First-principles data

Ru substituting for Si at the Σ5 (310)[001] symmetric tilt grain boundary in fluorite CoSi2 (1.12 solute atoms per nm²) was studied in RPBE (remark: not checked against measurements; a lower structure may exist), where its E_seg at the most stable site vs. the same site type in bulk CoSi2 (negative if bound) equals -1.20 eV.